Computed values

formula & space group & system & method & result \\
\hline
Zr3ZnN & Cmcm & - & r2SCAN meta-GGA & resistivity at 300 K of a square wire 8 nm wide in r2SCAN, with any correction for spin-orbit coupling 35.7 μΩ cm; Drude lifetime of the electrons at 300 K in r2SCAN, with any correction for spin-orbit coupling 7.9 fs; phonon-limited resistivity at 77 K by Ziman's formula in r2SCAN, with any correction for spin-orbit coupling 8.34 μΩ cm; plasma energy in r2SCAN, with any correction for spin-orbit coupling 3.29 eV; rise of the phonon-limited resistivity with temperature at 300 K in r2SCAN, with any correction for spin-orbit coupling 0.374 % per K; ratio of the highest to the lowest resistivity by direction in r2SCAN, with any correction for spin-orbit coupling 5.75 \\
Ti$_8$C$_3$N$_4$ & I4/mmm & spin-orbit: if heavy & r2SCAN meta-GGA & resistivity at 300 K of a square wire 8 nm wide in r2SCAN, with any correction for spin-orbit coupling 43.5 μΩ cm \\
Nb$_3$B$_4$ & Immm & - & r2SCAN meta-GGA & resistivity at 300 K of a square wire 8 nm wide in r2SCAN, with any correction for spin-orbit coupling 18.7 μΩ cm; Drude lifetime of the electrons at 300 K in r2SCAN, with any correction for spin-orbit coupling 14.7 fs; phonon-limited resistivity at 77 K by Ziman's formula in r2SCAN, with any correction for spin-orbit coupling 0.65 μΩ cm; plasma energy in r2SCAN, with any correction for spin-orbit coupling 5.83 eV; rise of the phonon-limited resistivity with temperature at 300 K in r2SCAN, with any correction for spin-orbit coupling 0.461 % per K; ratio of the highest to the lowest resistivity by direction 1.43 \\
Ca$_3$LaIn$_4$ & R$\bar{3}$m & - & r2SCAN meta-GGA & resistivity at 300 K of a square wire 8 nm wide in r2SCAN, with any correction for spin-orbit coupling 58.8 μΩ cm; Drude lifetime of the electrons at 300 K in r2SCAN, with any correction for spin-orbit coupling 6.7 fs; phonon-limited resistivity at 77 K by Ziman's formula in r2SCAN, with any correction for spin-orbit coupling 8.36 μΩ cm; plasma energy in r2SCAN, with any correction for spin-orbit coupling 4.40 eV; rise of the phonon-limited resistivity with temperature at 300 K in r2SCAN, with any correction for spin-orbit coupling 0.341 % per K; ratio of the highest to the lowest resistivity by direction in r2SCAN, with any correction for spin-orbit coupling 1.15 \\
AuCu3-type ScGa$_3$ & - & - & r2SCAN meta-GGA & resistivity at 300 K of a square wire 8 nm wide in r2SCAN, with any correction for spin-orbit coupling 25.3 μΩ cm; Drude lifetime of the electrons at 300 K 7.61 fs; phonon-limited resistivity at 77 K by Ziman's formula in r2SCAN, with any correction for spin-orbit coupling 1.93 μΩ cm; plasma energy in r2SCAN 7.13 eV; rise of the phonon-limited resistivity with temperature at 300 K in r2SCAN, with any correction for spin-orbit coupling 0.364 % per K; ratio of the highest to the lowest resistivity by direction in r2SCAN, with any correction for spin-orbit coupling 1.00 \\
Sr$_2$MgAg$_2$ & C2/c & - & r2SCAN meta-GGA & resistivity at 300 K of a square wire 8 nm wide in r2SCAN, with any correction for spin-orbit coupling 47.0 μΩ cm; Drude lifetime of the electrons at 300 K in r2SCAN, with any correction for spin-orbit coupling 15.5 fs; phonon-limited resistivity at 77 K by Ziman's formula 4.73 μΩ cm; plasma energy in r2SCAN, with any correction for spin-orbit coupling 3.72 eV; rise of the phonon-limited resistivity with temperature at 300 K in r2SCAN, with any correction for spin-orbit coupling 0.346 % per K; ratio of the highest to the lowest resistivity by direction in r2SCAN, with any correction for spin-orbit coupling 1.38 \\
3R-calcium digermanide & - & - & r2SCAN meta-GGA & resistivity at 300 K of a square wire 8 nm wide in r2SCAN, with any correction for spin-orbit coupling 89.6 μΩ cm; Drude lifetime of the electrons at 300 K in r2SCAN, with any correction for spin-orbit coupling 27.2 fs; phonon-limited resistivity at 77 K by Ziman's formula in r2SCAN, with any correction for spin-orbit coupling 8.30 μΩ cm; plasma energy in r2SCAN, with any correction for spin-orbit coupling 1.86 eV; rise of the phonon-limited resistivity with temperature at 300 K in r2SCAN, with any correction for spin-orbit coupling 0.361 % per K; ratio of the highest to the lowest resistivity by direction 1.80 \\
Mo7B3 & P63mc & - & r2SCAN meta-GGA & resistivity at 300 K of a square wire 8 nm wide in r2SCAN, with any correction for spin-orbit coupling 150.3 μΩ cm; Drude lifetime of the electrons at 300 K in r2SCAN, with any correction for spin-orbit coupling 4.0 fs; phonon-limited resistivity at 77 K by Ziman's formula in r2SCAN, with any correction for spin-orbit coupling 20.75 μΩ cm; plasma energy in r2SCAN, with any correction for spin-orbit coupling 3.04 eV; rise of the phonon-limited resistivity with temperature at 300 K in r2SCAN, with any correction for spin-orbit coupling 0.371 % per K; ratio of the highest to the lowest resistivity by direction in r2SCAN, with any correction for spin-orbit coupling 1.02 \\
Ti$_4$C$_3$N & R$\bar{3}$m & spin-orbit: if heavy & r2SCAN meta-GGA & resistivity at 300 K of a square wire 8 nm wide in r2SCAN, with any correction for spin-orbit coupling 30.5 μΩ cm \\
YZrPd$_6$ & P4/mmm & - & r2SCAN meta-GGA & resistivity at 300 K of a square wire 8 nm wide in r2SCAN, with any correction for spin-orbit coupling 13.5 μΩ cm; Drude lifetime of the electrons at 300 K in r2SCAN, with any correction for spin-orbit coupling 48.9 fs; phonon-limited resistivity at 77 K by Ziman's formula in r2SCAN, with any correction for spin-orbit coupling 0.96 μΩ cm; plasma energy in r2SCAN, with any correction for spin-orbit coupling 4.02 eV; rise of the phonon-limited resistivity with temperature at 300 K 0.360 % per K; ratio of the highest to the lowest resistivity by direction in r2SCAN, with any correction for spin-orbit coupling 1.12 \\
NbRu$_6$Al$_5$ & Immm & - & r2SCAN meta-GGA & resistivity at 300 K of a square wire 8 nm wide in r2SCAN, with any correction for spin-orbit coupling 24.7 μΩ cm; Drude lifetime of the electrons at 300 K in r2SCAN, with any correction for spin-orbit coupling 14.6 fs; phonon-limited resistivity at 77 K by Ziman's formula in r2SCAN, with any correction for spin-orbit coupling 2.29 μΩ cm; plasma energy in r2SCAN, with any correction for spin-orbit coupling 4.19 eV; rise of the phonon-limited resistivity with temperature at 300 K in r2SCAN, with any correction for spin-orbit coupling 0.380 % per K; ratio of the highest to the lowest resistivity by direction in r2SCAN, with any correction for spin-orbit coupling 1.67 \\
D019 trititanium aluminide & - & - & r2SCAN meta-GGA & resistivity at 300 K of a square wire 8 nm wide in r2SCAN, with any correction for spin-orbit coupling 39.3 μΩ cm; Drude lifetime of the electrons at 300 K 19.1 fs; phonon-limited resistivity at 77 K by Ziman's formula in r2SCAN, with any correction for spin-orbit coupling 5.45 μΩ cm; plasma energy in r2SCAN 2.24 eV; rise of the phonon-limited resistivity with temperature at 300 K in r2SCAN, with any correction for spin-orbit coupling 0.386 % per K; ratio of the highest to the lowest resistivity by direction in r2SCAN, with any correction for spin-orbit coupling 3.11 \\